Simulation summary

Pb1 S2 Sn1(110) surface (space group No. 26) by r2SCAN+rVV10 => surface energy 0.40 J/m2
Hg8 Mn1 Te12 Zn3(11-1) surface (space group No. 1) by r2SCAN+rVV10 => surface energy 0.39 J/m2
orthorhombic calcium zirconate(201) surface (space group No. 62) by r2SCAN (remark: may be polar) => surface energy 1.69 J/m2
Hg1 O32 Si8 Zn15(121) surface (space group No. 1) by r2SCAN => surface energy 0.79 J/m2